Simulation summary

Calculations on interstitial H in amorphous InGaZnO4 (cooled at 270 K/ps) (mean over samples, Fermi level at the conduction band minimum, against ½H2) with r²SCAN (remark: a learned potential made the glass; not checked against measurements) yield a formation energy at the most stable site (charge +1) of -1.29 eV and a formation energy at the most stable site (charge -1, counting only the hydride at -1) of 0.70 eV.